DFT results

DyTaO<sub>4</sub> (dysprosium tantalate) (P2/c), (010) surface plane, 5.4 Å thick film by PBEsol (remark: not the ground state) → surface energy 0.68 J/m2